Formula & Space group & System & Theory & Remark & Surface energy per unit area [J/m^2] \\
\hline
TaNb3O8 & Immm & (001) surface, 7.0 Å film & MACE-MPA-0 (machine-learned potential) & - & 0.80 \\
MnTa$_{2}$W(110) surface & Fm-3m & film thickness 8.8 Å & LDA & doubtful: it includes the strain energy of another functional's geometry & 3.47 \\
BaCuFSe(100) surface & P4/nmm & film thickness 4.2 Å & vdW-DF2 & doubtful: it includes the strain energy of another functional's geometry & 0.53 \\
AuHf$_{2}$Pd$_{2}$(110) surface & Cmcm & film thickness 9.3 Å & PET-MAD-S 1.6 (machine-learned potential) & doubtful & 1.87 \\
HfN$_{2}$Sc(11-20) surface & R-3m & film thickness 4.8 Å & PET-OMat-S (machine-learned potential) & - & 2.85 \\
BaGePd(001) surface & P2$_{1}$3 & film thickness 13.5 Å & r²SCAN & - & 0.91 \\
CuBiS2 & Fdd2 & (010) surface, 9.7 Å film & r²SCAN & doubtful: the cells may differ in a second way, such as a distortion that only some of them made, so their differences needn't come from the stated change & 0.15 \\
L12 Rh$_{3}$V(311) surface & - & film thickness 4.5 Å & HSE12s & doubtful: it includes the strain energy of another functional's geometry & 2.44 \\
MnAgZn & P4/nmm & (110) surface, 3.9 Å film & PBEsol & - & 1.71 \\
ZrTa2N & P4/nmm & (100) surface, 6.6 Å film & PET-OMat-S (machine-learned potential) & - & 2.32 \\
CrKS$_{2}$(10-10) surface & P-3m1 & film thickness 6.2 Å & MACE-MPA-0 (machine-learned potential) & - & 0.38 \\
AlCoRh$_{2}$(11-20) surface & P3m1 & film thickness 8.0 Å & r²SCAN & - & 2.09 \\
Zr3Nb2N5 & C2/m & (100) surface, 18.4 Å film & HISS & doubtful: it includes the strain energy of another functional's geometry & 2.61 \\
MoV$_{11}$(001) surface & Immm & film thickness 12.6 Å & HSE06 & doubtful: it includes the strain energy of another functional's geometry & 2.81 \\
AgAuHfZr(110) surface & P4mm & film thickness 9.8 Å & PET-OMAD-S (machine-learned potential) & - & 1.60 \\
GeSb$_{2}$Ti$_{5}$(101) surface & I4/mcm & film thickness 4.6 Å & r²SCAN+D3(BJ)-ATM & doubtful: it includes the strain energy of another functional's geometry & 1.62 \\